Calculated properties

crystal & symmetry & case & theory & remark & result \\
\hline
amorphous In-Ga-O with In:Ga = 3:1 & - & O atom (bonded to 4 In; 3.74 Å from the defect) at an O vacancy with one H 2.6 Å away (charge -1; as H on metal; the missing O was bonded to 3 In; the metals nearest to the vacant site are In at 1.6 Å, In at 2.2 Å, In at 2.5 Å, In at 2.8 Å and Ga at 3.0 Å) & HSE06 on r²SCAN geometries & such values missed their lab check; a learned potential made the glass; it may ionize in a larger cell; metals trap two of the electrons, and in HSE06 such forms are almost never as stable as charge +1 & quadrupole coupling C_Q of ¹⁷O 2.65 MHz \\
amorphous Ga-Zn-O with Ga:Zn = 5:1 & - & O atom (bonded to 4 Ga; 3.65 Å from the defect) at interstitial H (charge +1; as a hydroxyl; nearest metals Ga at 2.3 Å, Ga at 2.8 Å, Ga at 2.9 Å, Zn at 2.9 Å and Ga at 3.1 Å) & r²SCAN & not checked against measurements; a learned potential made the glass; without the cell's charged background, about 0.2 eV higher per unit of positive charge; with the core hole its sign may differ & initial-state O 1s binding-energy shift (relative to its element's mean in the defect-free film) 0.07 eV; initial-state O 1s binding-energy shift (relative to the same atom without the defect) 0.05 eV \\
SnF$_{4}$(001) & - & ligand transfer F* + Hacac → acac* + HF, which hands acac to a top Sn atom (originally bonded to 6 F), 1.65 nm² cell & rev-vdW-DF2//r²SCAN+rVV10 & not checked against measurements & adsorption energy before reaction (negative if bound) -1.53 eV; reaction energy (from the separated reactants to the separated products) -0.54 eV \\
bare Cu(111) & - & band of the N-C stretch of C bonded to two C and N (mixed with the C-C stretch of CH bonded to two C; one mode per cell) at the reacting site after the step aniline → NHPh* + H* (aniline dissociates at a bond to H), 0.9 nm² cell & rev-vdW-DF2 & the product may have lower forms & mean length of the stretching bonds 1.415 Å \\
gaseous CrO2(NMe2)2 & - & name: bis(dimethylamido)dioxochromium & r²SCAN-D4//ωB97X-D3(BJ) & not checked against measurements; the double hybrid and the other functionals disagree & vertical ionization energy 7.70 eV; adiabatic ionization energy 7.39 eV; vertical electron affinity 0.61 eV; adiabatic electron affinity 1.59 eV; anion vertical detachment energy 2.04 eV \\
amorphous indium gallium zinc oxide with an atomic ratio of In:Ga:Zn = 1:4:1 & - & Ga atom (bonded to 4 O; 3.98 Å from the defect) at an O vacancy (charge 0; the missing O was bonded to 2 Ga and 1 Zn; nearest metals Ga at 1.5 Å, Ga at 1.6 Å, Zn at 2.2 Å, Zn at 3.6 Å and Zn at 3.6 Å) & r²SCAN & not checked against measurements; a learned potential made the glass; with the core hole its sign may differ & initial-state Ga 1s binding-energy shift (relative to its element's mean in the defect-free film) -0.08 eV; initial-state Ga 1s binding-energy shift (relative to the same atom without the defect) 0.20 eV \\
Al(N(CH3)2) adsorbed on Al/Rh-terminated RhAl(110) precovered with 11.9 Al per nm² & - & 1.01 nm² cell & rev-vdW-DF2 & this method missed its lab check on clean surfaces & formation energy (against Al(s), CH4(g), NH3(g) and H2(g)) 0.61 eV; change in adsorption energy from the clean surface (positive if weaker) 0.66 eV \\
dissociation of adsorbed Si$_{2}$H$_{6}$ into adsorbed SiH$_{3}$SiH$_{2}$ and H on F-precovered Mo(321) (10.8 F atoms per nm²) & - & 1.11 nm² cell & harmonic transition-state theory on rev-vdW-DF2 & this method missed its lab check on clean surfaces' barriers; an adsorbed state may be short-lived; the saddle is mainly another motion than the bond's breaking & log10 of the backward rate constant in s⁻¹ (300 °C, per site at unit coverages) 11.8 \\
gaseous Ph & - & name: phenyl radical & G0W0@ωB97X-D3(BJ)//ωB97X-D3(BJ) & not checked against measurements & binding energy of occupied level 13 (counted from the highest, with levels of like energy grouped) 20.0 eV; binding energy of occupied level 14 (counted from the highest, with levels of like energy grouped) 23.6 eV; binding energy of occupied level 15 (counted from the highest, with levels of like energy grouped) 23.9 eV; binding energy of occupied level 16 (counted from the highest, with levels of like energy grouped) 26.7 eV \\
MgF2(110) & - & reaction Mg* + PEt3(g) → Mg(PEt3)* at a top Mg atom (originally bonded to 5 F), 1.58 nm² cell & HSE06-D3(BJ)//r²SCAN+rVV10 & not checked against measurements & reaction energy of the ligand's uptake -1.76 eV \\
hydroxylated alpha-Al$_{2}$O$_{3}$ (0001) carrying 15.3 × 10¹⁴ bridging OH/cm² & - & band of the Al-O stretch of OH bonded to two Al (one mode per cell) at the reacting site after the step O-H* + SiMe3Cl → O-SiMe3* + HCl, 1.4 nm² cell & HSE06-D3(BJ) & not checked against measurements; the product may have lower forms; less sure, as it couples to atoms that were held & infrared intensity (per cell, field normal to the surface) 4.1 km/mol \\
GaMe3 adsorbed on hydroxylated monoclinic ZrO2(001), with 7.5 bridging OH per nm² & - & coverage 0.93 per nm², intact & r²SCAN+rVV10 & - & deformation energy of the surface 0.24 eV; deformation energy of the adsorbate 0.36 eV; interaction energy of the deformed adsorbate and surface -1.74 eV; nonlocal dispersion term of the adsorption energy -0.42 eV \\
Ir(111)-(2×2) with 0.25 ML of O in fcc sites & - & Cl atom (bonded to Si, and to Ir of the surface) of intact adsorbed SiMe2Cl2, coverage 0.98 per nm² & r²SCAN+rVV10 & at best metastable, as a reacted form is lower & bond length Cl-Si 2.14 Å; bond length Cl-Ir (to the surface) 2.55 Å; height above the adsorbate-free surface's top heavy atom 1.3 Å \\
luzonite Ga3AlAs4 & P-43m & Ge on As's site, an ordered alloy & r²SCAN with HSE06 band edges & this method missed its lab check & highest stable charge 0.00 e; lowest stable charge -1 e \\
amorphous In-Ga-O with In:Ga = 1:5 & - & O atom (bonded to 3 Ga; 3.26 Å from the defect) at an O vacancy with two H 4.2 and 7.2 Å away (charge +2; as one H on metal and a hydroxyl; the missing O was bonded to 3 Ga; the metals nearest to the vacant site are Ga at 1.9 Å, Ga at 2.2 Å, Ga at 2.3 Å, Ga at 3.0 Å and Ga at 3.0 Å) & LAK on r²SCAN geometries & such values missed their lab check; a learned potential made the glass & quadrupole coupling C_Q of ¹⁷O 5.02 MHz \\
otherwise clean Ge(001)-2×1 & - & reaction CH2* → CH* + H* (decomposition of an adsorbed fragment; the group's H moves to a surface Ge atom that is two bonds from its site) bridging the two atoms of one dimer (Ge and Ge), 2.56 nm² cell & rev-vdW-DF2//r²SCAN+rVV10 & not checked against measurements; the initial surface has a lower form; the surface rearranged as it relaxed & reaction energy (to the product, at the best site found) 0.70 eV \\
hydroxylated rutile SnO$_{2}$(110) with 4.7 terminal OH and 4.7 μ-OH per nm² & - & reaction O-H* + ZnEt2 → O-ZnEt* + C2H6 (first ligand exchange), 1.29 nm² cell & HSE06-D3(BJ)//r²SCAN+rVV10 & not checked against measurements; sensitive to the slab's thickness & reaction energy (from the separated reactants to the separated products) -1.54 eV; reaction energy (from the separated reactants to the separated products, at the best site found) -1.89 eV; reaction energy (from the separated reactants to the adsorbed products, before desorption) -1.84 eV; desorption energy of the gaseous product 0.31 eV \\
La- and H-doped o-ZrO$_{2}$ (Pca2₁), La on 6.25% of cation sites and H on 3.12% of anion sites & - & stress-free, one quasi-random Zr30La2O62H2 cell, uniform polarization reversal with the polar and spacer layers swapping roles & r²SCAN & the same calculation in r2SCAN+rVV10 missed its lab check; real films switch at far lower fields & intrinsic coercive field from the path's steepest slope (forward) 9.8 MV/cm; intrinsic coercive field from the path's steepest slope (backward) 6.6 MV/cm \\
gaseous RuCl(NH2) & - & name: amidochlororuthenium & binary-encounter-Bethe (BEB) theory on G0W0 levels//ωB97X-D3(BJ) & not checked against measurements & electron-impact ionization rate coefficient (Maxwellian electrons, kT = 2 eV) 4.8e-16 m³/s; electron-impact ionization rate coefficient (Maxwellian electrons, kT = 3 eV) 3.6e-15 m³/s; electron-impact ionization rate coefficient (Maxwellian electrons, kT = 5 eV) 2.1e-14 m³/s; electron-impact ionization rate coefficient (Maxwellian electrons, kT = 10 eV) 9.8e-14 m³/s \\
the reaction AlI3* → AlI2* + I* on Al/Ni-terminated NiAl(110) precovered with 1.2 iPr-dad per nm² & - & 1.64 nm² cell, iPr-dad: 1,4-diisopropyl-1,4-diazabutadiene & harmonic transition-state theory on optB88-vdW//rev-vdW-DF2 & the same calculation in rev-vdW-DF2 missed its lab check on clean surfaces' barriers; an adsorbed state may be short-lived; an earlier saddle may be higher; may be too fast, as any rise to the separated fragments isn't counted & log10 of the forward rate constant in s⁻¹ (200 °C) 10.6; log10 of the forward rate constant in s⁻¹ (300 °C) 10.9; log10 of the forward rate constant in s⁻¹ (400 °C) 11.1 \\
zinc blende AlN with Ga on 8.33% of the cation sites and Lu on 8.33% of the cation sites & - & stress-free, one quasi-random Al40Ga4Lu4N48 cell & PBEsol & not checked against measurements & energy relative to the wurtzite phase 47.7 meV per formula unit \\
pristine (001) facet of m-WO$_{3}$ & - & recoil ejection of WO from the surface, kick along the outward normal to the group WO as a whole, which has 5 W-O bonds to the surface and whose W lies 1.65 Å below the highest atom, 1.08 nm² cell at 0 K, one trajectory after a recoil of 13.67 eV & r²SCAN molecular dynamics & may be off, as the trajectory didn't conserve energy well & angle of its flight from the normal (as the WO3 comes clear) 22 degrees; kinetic energy of its lateral motion (as the WO3 comes clear) 0.20 eV; kinetic energy of its rotation and vibration (as the WO3 comes clear) 0.08 eV; kinetic energy of the slab (as the WO3 comes clear) 1.98 eV; largest displacement in the slab (as the WO3 comes clear) 2.96 Å \\
the gas-phase dissociative electron attachment e⁻ + Rh(SiH3)(CO)3 → Rh(CO)3⁻ + SiH3 & - & - & CCSD(T)//ωB97X-D3(BJ) & not checked against measurements & thermochemical threshold energy at 0 K 0.54 eV \\
the gas-phase addition MoO2(acac)2 + BCl3 → MoO(BCl2O)(acac)2Cl & - & acac: acetylacetonate & r²SCAN-D4//ωB97X-D3(BJ) & not checked against measurements & transition-state enthalpy at 298 K (relative to the separated reactants, singlet path, step 1 of 2) -21.6 kJ/mol \\